With r²SCAN+rVV10, we obtain for the reaction O-H* + Mn(iPr-amd)2 → O-Mn(iPr-amd)* + HiPr-amd (Mn(iPr-amd)2 = bis(N,N'-diisopropylacetamidinato)manganese) at a full inhibitor layer of (dimethylamino)trimethylsilane (bound by SiMe3(NMe2) + H* → SiC3H9* + C2H7N; 2.8 per nm²), less one molecule per cell, on amorphous SiO2 with 4.1 OH per nm² (1.45 nm² cell) (remark: one patch of a glass that a learned potential made; the slab has a lower form) a Bader atomic charge of the O atom taking part in the reaction, at the transition state of -1.53 e, a Bader atomic charge of the H atom taking part in the reaction, at the transition state of 0.62 e, a Bader atomic charge of the Mn atom taking part in the reaction, at the transition state of 1.43 e and a Bader atomic charge of the N atom taking part in the reaction, at the transition state of -1.30 e.